{"compound": "clean copper (111) versus OH-terminated amorphous HfO2 (6.7 OH/nm²)", "system": "initial uptake of tetrakis(tert-butoxo)hafnium after the inhibitor pyridine (100 Pa; a full layer wherever it stays), precursor supplied at 10 Pa", "method": "transition-state theory on optB88-vdW//r2SCAN+rVV10 (no better than guessing on published processes)", "remark": "r2SCAN+rVV10 missed its lab check on sticking probabilities; first steps on ideal surfaces, not a film's selectivity; one patch of a glass that a learned potential made; the limits are for a further step that takes 1 s or no time; this approach missed its lab check on selectivity; uptake on Cu(111) is rough", "lower bound on the uptake rate on Cu(111) relative to that on HfO2 at 250 °C, as log10": -4.0, "lower bound on the uptake rate on Cu(111) relative to that on HfO2 at 350 °C, as log10": -6.5, "upper bound for the uptake rate on Cu(111) relative to that on HfO2, as log10, at 250 °C": -1.0, "upper bound for the uptake rate on Cu(111) relative to that on HfO2, as log10, at 350 °C": -2.1}